Simulation summary

Within r²SCAN, CuNi3O6 (Cmmm) is found to have a frequency of the highest optical mode at q = 0 neglecting LO–TO splitting of 779 cm^-1.